DFT results

Formula; Symmetry; Case; Functional; Remark; Formation energy E_f [eV]
Ba6Ag5Ga; C2/m, no. 12; Vac_Ag (q = 0) (site 3 of 3), 24-atom supercell, elemental reference states; HSE; doubtful: it includes the strain energy of another functional's geometry; 0.49
Ba4SrSn3O12; Im-3m, no. 229; H_i (q = 0), 40-atom supercell, elemental reference states; HSE; doubtful: it includes the strain energy of another functional's geometry; -2.39
Mo2S2SeTe; P-6m2; neutral Se-on-S antisite (site 2 of 2), 36-atom cell, from the pure elements; PET-OMat-S+D3(BJ) (machine-learned potential); -; 0.38
SrMgIrO6; P312, no. 149; Mg_i (q = 0), 27-atom supercell, elemental reference states; MACE-MPA-0 (machine-learned potential); -; -5.55